| crystal | symmetry | case | functional | largest atomic spin magnetic moment [μ_B] |
|---|---|---|---|---|
| Rb₂MnSe₂ | No. 72 | - | DFT-PBEsol | 4.126 |
| Sc₂BiFeO₆ | No. 146 | (11-20) in-plane biaxial strain of +1.5% | DFT (LDA) | 4.067 |